Simulation summary

Formula; Case; Theory; Remark; Adsorption energy (negative if bound) [eV]
Sn(NMe2)4 adsorbed on α-quartz SiO2(0001) with 9.7 geminal silanols per nm²; molecular adsorption, coverage 0.70 nm⁻²; rev-vdW-DF2//r²SCAN+rVV10; "the same calculation in r2SCAN+rVV10 missed its lab check; at best metastable, as a reacted form is lower in r2SCAN+rVV10"; -0.88
BuPO3H2 adsorbed on amorphous Al2O3 with 7.2 OH per nm²; molecular adsorption, coverage 0.45 nm⁻²; RPBE-D3//r²SCAN+rVV10; "not checked against measurements; one small patch, and a learned potential made the glass; the surface is metastable, as it has a lower form"; -2.27
HfCl4 on fluorinated m-HfO2(001) (7.6 bridging F/nm²); molecular adsorption, coverage 0.95 nm⁻²; rev-vdW-DF2//r²SCAN+rVV10; "not checked against measurements; one of several forms of this termination; the surface is metastable, as it has a lower form"; -2.06
MoOCl4 on the Si(100)-(2×1):H surface, one H on every dimer atom; molecular adsorption, coverage 0.85 nm⁻²; r²SCAN+rVV10; "not checked against measurements; partly dissociated, with a bond stretched by over 18%; at best metastable, as a reacted form is lower in r2SCAN+rVV10; a bond of the surface opens"; -1.28